Computed values

We ran r2SCAN+rVV10 on F-covered Au(111) at a coverage of 6.9 F atoms/nm², starting from the clean surface (surface unit cell of 0.87 nm²) (remark: a rebuilt layer, which a real surface needn't reach) and found that its number of broken back bonds in the cell is 8.
When diamond(111), with one H on each top C atom, after replacing 9.1 H per nm² by F (0.88 nm² cell) is calculated with r2SCAN+rVV10, the number of broken back bonds in the cell is 0.